DFT results

Task: estimate the r2SCAN+rVV10 result for the reaction SiH2* → SiH* + H* (decomposition of an adsorbed fragment; the group's H moves to a surface Ge atom that is bonded to its site) bridging neighbouring atoms of two dimers in one row (Ge and Ge) on otherwise clean germanium(001)-2×1, strained by −3.0% in-plane (lateral cell area of 2.41 nm²) (remark: a state with two lone dangling bonds may have a lower, spin-polarized form).
Answer: ZPE contribution to the reaction energy ΔE -0.03 eV

Task: estimate the harmonic transition-state theory on RPBE//rev-vdW-DF2 result for the reaction Ir(EtCp)(cod)* → Ir(cyclo[C(CHCH3)CHCHCHCH])(cod)* + H* on Ir(111) precovered with 3.7 CO per nm² (1.61 nm² cell, cod: 1,5-cyclooctadiene) (remark: any barrier to entering the layer is left out; may be too fast, as any rise to the separated fragments isn't counted).
Answer: log10 γ (reaction probability per gas-phase collision with the surface, no blocking by the layer, 300 °C) -17.4

Task: estimate the RPBE ΔSCF on r2SCAN+rVV10 geometries result for a surface Mo atom (bonded to 10 Mo, and to N of the adsorbate; 0.2 Å above the adsorbate-free surface's top heavy atom; one of 3 alike) beside intact adsorbed Ta(NtBu)(NEt2)3 on clean (110) surface of molybdenum (adsorbed at an areal density of 0.65/nm²) (remark: its lab check passed, but had no case like this).
Answer: Mo 3d5/2 core-level binding energy relative to EF (calibrated against one experimental peak) 227.82 eV and Mo 3d5/2 binding energy shift relative to the substrate peak -0.08 eV

Q: What does PBEsol on rescaled r2SCAN geometries give for an O interstitial (O_i) in hexagonal rhenium in P6_3/mmc (in 1 bar H2O + 1 bar H2, provided no compound precipitates) (remark: the same calculation in r2SCAN missed its lab check on heats of solution)?
A: The log10 of the equilibrium concentration of dissolved O in atoms per host atom at 100 °C is -37.0, the log10 of the equilibrium concentration of dissolved O in atoms per host atom at 400 °C is -21.5 and the log10 of the equilibrium concentration of dissolved O in atoms per host atom at 800 °C is -14.2.